Simulation summary

[PET-OMat-S (machine-learned potential)] T′-La2CuO4 [I4/mmm], [110] axis strained uniaxially by +3.6%: strain energy per atom = 13.46 meV per atom, axial stress under uniaxial loading (tensile positive) = 8.245 GPa
[SCAN] trigonal FeRhAsBi [P3m1] (remark: not the ground state): net magnetic moment μ = 0.72 Bohr magnetons per atom
[GLLB-SC] GaAlN2 [P3m1]: calculated minimum direct energy gap = 4.207 eV
[LAK] rock-salt MnO (remark: not the ground state): maximum atom-resolved spin moment = 4.549 Bohr magnetons; vs measured: ordered moment 5 μB (for Mn, neutron diffraction)
[PBE] tetragonal Ba2ZrHfO6 [P4/mmm], at 8 gigapascals: calculated minimum direct energy gap = 3.432 eV
[PBEsol] trigonal Al2PAs [P3m1], with the lattice vectors of Ga2PAs: CBM effective mass = 0.39 mₑ
[PBEsol] rhombohedral Al2PSb [R3m], at 8 gigapascals: change in cell volume = -9.469 %
[SevenNet-l3i5 (machine-learned potential)] cubic LiCuHf4S8 [F-43m]: G_VRH = 20.23 GPa, Young's modulus (Voigt–Reuss–Hill average) = 55.79 GPa, elastic stiffness c11 = 98.24 GPa, elastic stiffness c12 = 66.05 GPa, elastic stiffness c44 = 23.57 GPa